First-principles data

formula  space group  system  theory  remark  total spin moment per cell [μ_B]  largest on-site spin moment [μ_B]
cinnabar-type CdTe  P3121  Ni substituting for Cd, 1 in 12  r2SCANh  -  2  1.429
Cu3N  Pm-3m  Sc_Cu, substitution level 1/24  r2SCAN  doubtful: the moment doesn't fit the electron count, so bands are partly filled on this k-mesh  0.707  0.096
tetragonal PdS  -  Cr_Pd (site 2 of 3), substitution level 1/16  PBEsol  -  3.926  3.190
WMo2S3Se3  P3m1  neutral Mo vacancy (next to 3 S and 3 Se), 36-atom cell  rVV10  doubtful: the moment doesn't fit the electron count, so bands are partly filled on this k-mesh  1.439  0.210